crystal & space group & case & functional & cubic forces at classical thermal displacements percent of harmonic & four phonon percent of heat carrying phonons scattering & tunnelling percent of conductivity \\
\hline
perovskite DyGaO$_3$ & - & at a temperature of 300 K & r²SCAN & 14 & 6 & 7 \\
Ca$_8$P$_5$Cl & I$\bar{4}$ & at a temperature of 600 K & r²SCAN & 23 & 21 & 40 \\
NiTeO4 & P21/c & at 300 K & r²SCAN+U & 13 & 4 & 1 \\
Ca$_3$Mg$_2$Cu$_2$Sb$_4$ & P$\bar{3}$m1 & at a temperature of 300 K & r²SCAN+rVV10 & 21 & 9 & 4 \\